* alpha-aluminum(III) oxide (R-3c), carbon–vacancy complex (C_O–v_O), charge -1, spin 1/2, about C1 symmetry, nucleus: Al with 5 O at 1.85 to 1.99 Å, 3.27 Å from the atom with the most spin: r2SCAN on HSE06 geometries (remark: the isotropic part lacks core polarization) isotropic ²⁷Al HFCC 204 MHz, axial hyperfine coupling constant b of ²⁷Al with A∥ = a + 2b 11.9 MHz